Simulation summary

1. zirconium nitride (space group Fm-3m, No. 225), uniaxial tension along [100] superimposed on a constant hydrostatic pressure of 4 GPa, other stress components relaxed, stress and strain relative to the hydrostatic state: r2SCAN (remark: past the first instability in r2SCAN) true tensile stress (at 10% tensile strain) 31.7 GPa, true tensile stress (at 12.5% tensile strain) 33.1 GPa, true tensile stress (at 15% tensile strain) 32.6 GPa, true tensile stress (at 17.5% tensile strain) 31.7 GPa
2. niobium trialuminide (space group I4/mmm, No. 139), D0₂₂ lattice strained normal to the (110) plane, in-plane lattice parameters held fixed: PBEsol true tensile stress (at 1.2% tensile strain) 3.68 GPa, true tensile stress (at 3% tensile strain) 8.48 GPa, true tensile stress (at 6% tensile strain) 14.9 GPa, true tensile stress (at 9% tensile strain) 19.5 GPa, true tensile stress (at 12% tensile strain) 22.9 GPa, true tensile stress (at 15% tensile strain) 25.2 GPa
3. Cu (space group Fm-3m), ordered alloy with Al on 1 of 16 Cu sites, neutral Cu15Al cell of symmetry Im-3m, in tension along [110], other stresses relaxed: PBEsol true tensile stress (at 8.1% tensile strain) 5.11 GPa, true tensile stress (at 8.8% tensile strain) 4.90 GPa, true tensile stress (at 10% tensile strain) 4.35 GPa
4. InP (space group F-43m), ordered alloy with Sb on 1 of 8 P sites, neutral In8P7Sb cell of symmetry F-43m, in tension along [111], other stresses relaxed: RPBE true tensile stress (at 14% tensile strain) 8.17 GPa, true tensile stress (at 14.5% tensile strain) 8.16 GPa, true tensile stress (at 15% tensile strain) 8.10 GPa, true tensile stress (at 15.6% tensile strain) 7.99 GPa, true tensile stress (at 16.2% tensile strain) 7.66 GPa, true tensile stress (at 17.5% tensile strain) 6.49 GPa
5. TiSi2 (space group Cmcm), C49 structure, axes a < c < b, in tension along [100], other stresses relaxed: PBEsol (remark: past the first instability in r2SCAN) true tensile stress (at 15% tensile strain) 21.9 GPa, true tensile stress (at 17.5% tensile strain) 22.1 GPa, true tensile stress (at 20% tensile strain) 21.7 GPa, true tensile stress (at 22.5% tensile strain) 21.4 GPa
6. hafnium disulfide (space group P-3m1, No. 164), 1T, uniaxial stress, tensile along [0001], other stress components fully relaxed: optB88-vdW true tensile stress (at 1% tensile strain) 0.34 GPa, true tensile stress (at 2.5% tensile strain) 0.75 GPa, true tensile stress (at 5% tensile strain) 1.21 GPa, true tensile stress (at 7.5% tensile strain) 1.48 GPa, true tensile stress (at 8.8% tensile strain) 1.58 GPa, true tensile stress (at 10% tensile strain) 1.61 GPa
7. tin (space group I4_1/amd, No. 141), A5-type structure, uniaxial tensile stress along [001], all other stress components zero: RPBE true tensile stress (at 1% tensile strain) 0.57 GPa, true tensile stress (at 2.5% tensile strain) 1.32 GPa
8. PtAl2 (space group Fm-3m), fluorite-type structure, in tension along [210], other stresses relaxed: r2SCAN (remark: past the first instability in r2SCAN) true tensile stress (at 10% tensile strain) 11.1 GPa, true tensile stress (at 12.5% tensile strain) 13.4 GPa, true tensile stress (at 15% tensile strain) 15.9 GPa, true tensile stress (at 17.5% tensile strain) 18.6 GPa, true tensile stress (at 20% tensile strain) 20.9 GPa, true tensile stress (at 22.5% tensile strain) 23.0 GPa
9. tungsten disulfide (space group P6_3/mmc, No. 194), polytype 2H, tensile axis [2-1-10], other σ_ij = 0: r2SCAN+rVV10 (remark: the structure may change to another form before the highest stress) true tensile stress (at 15.3% tensile strain) 20.2 GPa, true tensile stress (at 15.6% tensile strain) 20.3 GPa, true tensile stress (at 15.9% tensile strain) 20.4 GPa, true tensile stress (at 16.2% tensile strain) 20.2 GPa, true tensile stress (at 16.6% tensile strain) 20.5 GPa, true tensile stress (at 16.9% tensile strain) 20.6 GPa
10. CaO (space group Fm-3m), in tension along [111], other stresses relaxed: PBEsol (remark: past the first instability in r2SCAN) true tensile stress (at 50% tensile strain) 52.3 GPa
11. germanium nitride (space group P6_3/m, No. 176), β-Si3N4 structure, uniaxial tensile stress along [0001]: PBEsol true tensile stress (at 15% tensile strain) 33.0 GPa, true tensile stress (at 17.5% tensile strain) 34.5 GPa, true tensile stress (at 20% tensile strain) 34.7 GPa, true tensile stress (at 22.5% tensile strain) 34.5 GPa, true tensile stress (at 25% tensile strain) 31.4 GPa
12. cobalt monosilicide (space group P2_13, No. 198), B20 structure, tension along [100], transverse stresses relaxed: PBEsol true tensile stress (at 1% tensile strain) 2.99 GPa, true tensile stress (at 2.5% tensile strain) 7.04 GPa, true tensile stress (at 5% tensile strain) 12.3 GPa, true tensile stress (at 7.5% tensile strain) 16.2 GPa, true tensile stress (at 10% tensile strain) 18.9 GPa, true tensile stress (at 12.5% tensile strain) 20.7 GPa
13. GaN (space group P63mc), ordered alloy with Si on 1 of 8 Ga sites, wurtzite structure, neutral Ga7SiN8 cell of symmetry P3m1, in tension along [0001], other stresses relaxed: PBEsol true tensile stress (at 1% tensile strain) 2.80 GPa, true tensile stress (at 2.5% tensile strain) 7.02 GPa, true tensile stress (at 5% tensile strain) 13.7 GPa, true tensile stress (at 7.5% tensile strain) 19.4 GPa, true tensile stress (at 10% tensile strain) 23.1 GPa, true tensile stress (at 12.5% tensile strain) 24.1 GPa
14. germanium (space group Fd-3m, No. 227), ordered S-for-Ge substitution (1 per 16 Ge sites), cell formula Ge15S, SG R3m, charge 0, tensile axis [111], other σ_ij = 0: r2SCAN true tensile stress (at 15% tensile strain) 9.99 GPa, true tensile stress (at 17.5% tensile strain) 10.4 GPa, true tensile stress (at 20% tensile strain) 10.3 GPa, true tensile stress (at 22.5% tensile strain) 9.49 GPa
15. zirconium diboride (space group P6/mmm, No. 191), AlB2 structure, under uniaxial tensile stress along [10-10]: r2SCAN true tensile stress (at 12.5% tensile strain) 30.2 GPa
16. Ru (space group P63/mmc), ordered alloy with Re on 1 of 16 Ru sites, neutral Ru15Re cell of symmetry P-6m2, in tension along [0001], other stresses relaxed: r2SCAN true tensile stress (at 10.5% tensile strain) 45.2 GPa, true tensile stress (at 11.1% tensile strain) 45.2 GPa, true tensile stress (at 11.4% tensile strain) 44.9 GPa, true tensile stress (at 11.8% tensile strain) 44.6 GPa, true tensile stress (at 12.5% tensile strain) 43.9 GPa, true tensile stress (at 15% tensile strain) 40.2 GPa